| Crystal | Symmetry | Case | Theory | Remark | Result |
|---|---|---|---|---|---|
| beta-Si3N4 | P63/m | interstitial O, neutral, 1e20 defects/cm³, averaged over directions | PBEsol (partly with r2SCAN force constants) + T-matrix and Boltzmann transport | the same calculation in r2SCAN missed its lab check; this method makes the pure crystal's conductivity far too high | increase in thermal resistivity at 300 K 3.1 m K/kW |
| gas-phase reaction Ca(OMe)2 → Ca(OMe) + OMe | - | - | r2SCAN-D4//PBE0-D3(BJ) | not checked against measurements | enthalpy of bond dissociation at 298 K 378.4 kJ/mol |
| amorphous SiO₂ film surface with an areal OH density of 4.1/nm² | - | reaction O-H* + MoCl5 → O-MoCl4* + HCl at a full inhibitor layer of butyltrihydroxysilane (bound by Si(nBu)(OH)3 + H* → SiC4H11O2* + H2O; 2.8 per nm²), less one molecule per cell,, 1.45 nm² supercell, gas pressure 10 Pa | transition-state theory on rev-vdW-DF2//r2SCAN+rVV10 | not checked against measurements; one patch of a glass that a learned potential made; the slab has a lower form; with estimated vibrations | base-10 logarithm of the per-site net rate in s⁻¹ at 250 °C, assuming no competing reactions -2.4; base-10 logarithm of the per-site net rate in s⁻¹ at 400 °C, assuming no competing reactions -2.2; base-10 logarithm of the per-site net rate in s⁻¹ at 550 °C, assuming no competing reactions -2.1 |
| hydroxylated α-Al2O3(0001), with 15.3 bridging OH per nm² | - | band of the O-H stretch of OH bonded to two Al (the lower in wavenumber of 2 such; one mode per cell) at the reacting site before the step O-H* + O-HfCl3* → (O)2HfCl2* + HCl (earlier: HfCl4 binds at O-H and loses Cl as HCl), 1.4 nm² cell | rev-vdW-DF2 | - | average bond length for the stretching mode 0.973 Å |
| bare W(110) surface | - | C atom (bonded to 3 H and Si; one of 5 alike) of intact adsorbed SiMe3(NHSiMe3), adsorbate coverage of 0.88 per nm² | r2SCAN ΔSCF on r2SCAN+rVV10 geometries | its lab check passed, but had no case like this; at best metastable, as a reacted form is lower; the hole is probably overscreened in this small cell; a charge-transfer final state, so the main line may lie higher | Fermi-referenced C 1s XPS binding energy calibrated to a single measured peak 285.04 eV |
| transition state of the gas-phase reaction CoCp2 + Si(OH)4 → Co(OSi(OH)3)Cp + CpH | - | quartet path; second reactant: a molecular model of a silanol, in a model with no Si-H; surface modeled: silica | ωB97X-D3(BJ) | - | r_Co–C (breaking bond) 2.38 Å; Co-C Mayer bond order (breaking bond) 0.77; r_H–O (breaking bond) 1.28 Å; H-O Mayer bond order (breaking bond) 0.32; r(Co–O) for the bond being formed 1.95 Å; forming-bond Co-O Mayer BO 0.46 |
| Al3 Sc1 | Pm3̄m, No. 221 | Cl_Sc | RPBE + defect scattering theory | not checked against measurements | dilute-limit defect resistivity per at.% 10.9 μΩ cm per at.% |
| SiFCH₃ adsorbed at the Ru/Si-terminated (110) face of CsCl-type RuSi | - | - | RPBE//rev-vdW-DF2 | the same calculation in rev-vdW-DF2 missed its lab check | formation energy with CH₄(g), SiH₄(g), HF(g) and H₂(g) as reference species -1.19 eV |
| amorphous In-Ga-Zn oxide (In:Ga:Zn = 1:1:4) | - | defect-free | HSE06 ΔSCF on r2SCAN geometries | such values missed their lab check; a learned potential made the glass | change in the mean binding-energy difference O 1s less In 3d (relative to crystalline In2O3, highest of 4 quenched samples) 0.15 eV; sample-to-sample variation (1σ) of the shift in the average O 1s minus In 3d binding-energy separation for 4 quenched samples 0.06 eV; change in the mean binding-energy difference O 1s less Zn 2p (relative to crystalline ZnO, mean over 4 quenched samples) -0.28 eV; change in the mean binding-energy difference O 1s less Zn 2p (relative to crystalline ZnO, lowest of 4 quenched samples) -0.37 eV; change in the mean binding-energy difference O 1s less Zn 2p (relative to crystalline ZnO, highest of 4 quenched samples) -0.12 eV; sample-to-sample variation (1σ) of the shift in the average O 1s minus Zn 2p binding-energy separation for 4 quenched samples 0.11 eV |
| gaseous MoO2Cl2 | - | - | PBE0-D3(BJ) | - | molecular dipole moment 1.17 D; HOMO level -9.98 eV; calculated HOMO-LUMO separation 6.18 eV; E_ZPE 24.6 kJ/mol; standard molar entropy at 298 K 338 J/(mol K); harmonic vibrational frequency of the most intense IR band 1036 cm⁻¹ |
| bare (100)-oriented TiN surface | - | ordered monolayer of the amine C18H39N (R-NH2 → RNH2*, R = octadecyl), 4.48 × 10¹⁴ molecules/cm², 2 per cell | BEEF-vdW on rev-vdW-DF2 geometries | not checked against measurements | energy change per molecule on reaction of the gas with the uncoated surface (negative if energy is released) -1.74 eV; surface work function prior to functionalisation 3.14 eV |
| a free-standing (001) film of 6 cation layers cut from polar orthorhombic (Pca21) Hf0.5Zr0.5O2 | - | polar axis c, Hf and Zr in alternate planes, at -1.5% biaxial strain, bare, faces named by its polarization as cut | r2SCAN+rVV10 | not checked against measurements; the film left that phase as it relaxed, and what it became depends on the search | avg. O bond length (O CN = 2, positive polar face) 2.02 Å; average net atomic charge (Bader) of oxygen with 2 cation neighbors at the polarization's positive face -1.28 e; avg. O bond length (O CN = 3, positive polar face) 2.05 Å; average net atomic charge (Bader) of oxygen with 3 cation neighbors at the polarization's positive face -1.27 e; avg. O bond length (O CN = 4, positive polar face) 2.23 Å; average net atomic charge (Bader) of oxygen with 4 cation neighbors at the polarization's positive face -1.36 e |
| HF-assisted hydrolysis of the Si-Cl bond of SiH(SiH₃)₂-Cl (cluster model of halogen-etched Si) in water | - | 3 additional explicit water molecules, 1 M etchant, associative mechanism | PBE0-D3(BJ)/SMD//B3LYP-D4 | this method missed its lab check; rough, as its top isn't a saddle | activation free energy at 25 °C (largest rise from the reactants or any earlier minimum) 38.9 kJ/mol; log₁₀(k_TST/s⁻¹) per bond (25 °C, [etchant] = 1 M) 6.0 |
| the reactant complex of the gas-phase reaction Al(CH3CH(CH3)O)(CH3)2 + cyclo[CH2SiH2CH2SiH2] → Al(CH2SiH2CH2SiH2OCH(CH3)2)(CH3)2 | - | singlet; second reactant: a molecular model of a carbosilane ring of two Si; surface modeled: a low-k organosilicate | PW6B95-D3(BJ)//ωB97X-D3(BJ) | not checked against measurements | enthalpy at 298 K with respect to the infinitely separated reactants -34.3 kJ/mol |
| HfSiO₄ (amorphous) | - | reaction Si-O + H2O → Si-OH + H-O of one molecule with one Si-O bond, single site picked for low TS energy, d(Si–O) = 1.59 Å, attacked Si coordination 4 O, leaving O coordination 1 Si + 1 Hf, ∠Si–O–Hf = 117° | r2SCAN on r2SCAN+rVV10 geometries | the same calculation in r2SCAN+rVV10 missed its lab check on reaction energies; a learned potential made the glass; other bonds change too; the search is unsure in glasses with a metal; the attacked bond doesn't fully break | energy of reaction from the separated gas molecule and glass, negative when energetically favored -0.24 eV |
| Rh | Fm-3m | Rh vacancy, in a larger cell of 256 sites | RPBE | the same calculation in r2SCAN missed its lab check on diffusion in compounds, but not in pure metals | E_form 1.67 eV |
| abstraction Zn(C₂H₅)₂(g) + OH(g) → Zn(C₂H₄)(C₂H₅)(g) + H₂O(g) | - | - | ωB97M-V//ωB97X-D3(BJ) | - | reaction enthalpy ΔH_r (298 K) -100.8 kJ/mol; molar Gibbs energy change on reaction at 100 °C and a pressure of 1 bar -103.8 kJ/mol; molar Gibbs energy change on reaction at 200 °C and a pressure of 1 bar -104.8 kJ/mol; molar Gibbs energy change on reaction at 300 °C and a pressure of 1 bar -105.9 kJ/mol; molar Gibbs energy change on reaction at 400 °C and a pressure of 1 bar -107.0 kJ/mol |
| wurtzite GaN doped with 16.7% Y on the cation sites | - | (0001) film, equibiaxial strain +2%, one SQS realization (Ga₄₀Y₈N₄₈), single polarization domain | PBEsol | the same calculation in r2SCAN+rVV10 missed its lab check | effective piezoelectric coefficient d33,f of a clamped film along the film normal 7.37 pm/V |
| a-Ga₂O₃ | - | O atom (bonded to 3 Ga; 3.48 Å from the defect) at interstitial H (charge +1; as a hydroxyl; nearest metals Ga at 2.5 Å, Ga at 2.6 Å, Ga at 2.9 Å, Ga at 3.0 Å and Ga at 3.3 Å) | r2SCAN | such values missed their lab check; a learned potential made the glass | ¹⁷O QCC (C_Q) 6.44 MHz; quadrupolar asymmetry 0.30 |
| Co2 Sc1 Si2 | I4/mmm, No. 139 | structure optimized with r2SCAN | HSE06 + Boltzmann transport with a constant mean free path | not checked against measurements | transverse orbital magnetoresistance Δρ/ρ at Bλ = 100 T nm (averaged over three axes) 0.25 %; transverse orbital magnetoresistance Δρ/ρ at Bλ = 1000 T nm (averaged over three axes) 11 %; longitudinal orbital MR (three-axis average, field × mean free path = 100 T nm) 0.14 %; longitudinal orbital MR (three-axis average, field × mean free path = 1000 T nm) 8.8 % |
| a-InGaZnO₄ | - | Ga atom (bonded to 4 O; 2.90 Å from the defect) at an O vacancy (charge +2; the missing O was bonded to 1 Ga and 2 Zn; nearest metals Zn at 2.6 Å, Zn at 2.8 Å, Zn at 2.9 Å, Ga at 2.9 Å and Ga at 3.5 Å) | LAK on r2SCAN geometries | such values missed their lab check; a learned potential made the glass | ⁷¹Ga QCC (C_Q) -33.6 MHz |
| amorphous Ga-Zn mixed oxide with a molar Ga-to-Zn ratio of 2:1 | - | O atom (bonded to 1 Ga and 2 Zn; 2.35 Å from the defect) at interstitial H (charge -1; as a hydroxyl; nearest metals Ga at 2.5 Å, Ga at 2.5 Å, Zn at 2.6 Å, Zn at 2.7 Å and Ga at 3.1 Å) | HSE06 on r2SCAN geometries | such values missed their lab check; a learned potential made the glass; metals trap two of the electrons, and in HSE06 such forms are almost never as stable as charge +1; includes a lasting rearrangement of the glass; the sign means little, as η is near 1 | ¹⁷O QCC (C_Q) 4.87 MHz |
| gaseous Ir(OMe)3⁺ | - | doublet, cation of: trimethoxoiridium | ωB97X-D3(BJ) | - | shortest Ir–O bond length (central atom to ligand) 1.788 Å; maximum centre-to-ligand Ir–O distance 1.803 Å; O-Ir-O bond angle (min.) 116 °; widest angle at iridium between two Ir–O bonds 122 ° |
| clean Si(111)-2×2 with adatoms | - | band of the rock of SiH3 bonded to Si (2 modes per cell) at the reacting site after the step SiH4(g) → SiH3* + H* (at an adatom and the nearest rest atom (bare Si and bare Si)), 1.5 nm² surface cell | PBEsol | the product may have lower forms | intensity-weighted mean harmonic frequency 487 cm⁻¹ |